We ran DFT-LDA on CsCl-type TiAu and found that its magnetic moment is 0.00 μB per atom.
We ran LAK on rhombohedral HfTaSi2 (R-3m, #166) (+2% uniaxial strain along [11-20]) and found that its density of states within about 0.2 eV of the Fermi level is 0.476 states/eV per atom, its mean Fermi velocity is 5.153 10⁵ m/s, its energy relative to the unstrained cell is 2.945 meV/atom and its uniaxial stress, positive in tension is 2.621 GPa.
We ran SevenNet-0 (machine-learned potential) on trigonal InAlSb2 (P3m1, #156) (+1.2% biaxial strain in the (0001) plane) and found that its energy relative to the unstrained cell is 1.953 meV/atom and its mean in-plane stress, positive in tension is 0.789 GPa.
When Ca3NSb (Pm-3m) is calculated with DFT-LDA, the Poisson's ratio (Hill average) is 0.175, the longitudinal speed of sound in a polycrystal is 6.035 km/s, the transverse speed of sound in a polycrystal is 3.787 km/s and the elastic Debye temperature is 446.8 K.
We ran HSE06@PBE on orthorhombic HgInGaSe4 (Aem2, #39) (at 1 GPa) and found that its theoretical band gap is 1.08 eV.
We ran PBE+U on orthorhombic MnMoO3F2 (Cmcm, #63) and found that its lattice constant a is 3.663 Å, its lattice constant b is 10.54 Å and its lattice constant c is 10.03 Å.
When trigonal Hf3Ta2 (P3m1, #156) is calculated with rSCAN, the density of states within about 0.2 eV of the Fermi level is 1.203 states/eV per atom.
When a two-dimensional (2D) nanosheet of HfZrSnS6 (-1.2% biaxial strain in its plane) is calculated with GGA-PBEsol, the ionization energy is 6.55 eV.
When rhombohedral Sc2Ni2SnS (R3m, #160) (+1% biaxial strain in the (0001) plane) is calculated with GGA-PBEsol, the energy relative to the unstrained cell is 1.923 meV/atom and the mean in-plane stress, positive in tension is 1.962 GPa.
We ran WC on tetragonal MgGeAs2 (I-42d, #122) (on the lattice of MgSiAs2) and found that its hole mass (harmonic mean over directions) is 0.142 m_e, its shear modulus (Hill average) is 21.99 GPa, its Young's modulus (Hill average) is 59.85 GPa, its elastic constant C11 is 103.0 GPa and its elastic constant C12 is 57.70 GPa.
When orthorhombic Pd2GeSi (Pmn2_1, #31) (+2% biaxial strain in the (100) plane) is calculated with r²SCAN, the theoretical band gap is 0.00 eV.
We ran PBEsol0 on monoclinic Ga4ScAlN6 (Cm, #8) and found that its theoretical band gap is 4.30 eV.